A Zn atom (bonded to 4 O and 1 H; to 4 O without the defect; 1.99 Å from the defect) at interstitial H (charge -1; as H on metal; nearest metals In at 1.8 Å, Zn at 2.0 Å, Ga at 2.9 Å, Ga at 3.0 Å and Ga at 3.2 Å) in InGaZnO₄ (amorphous) was studied in r2SCAN (remark: such values missed their lab check; a learned potential made the glass; usually not the lowest form at this charge; includes a lasting rearrangement of the glass), where its ⁶⁷Zn quadrupolar coupling constant C_Q equals 22.0 MHz and its electric-field-gradient (EFG) asymmetry η equals 0.57.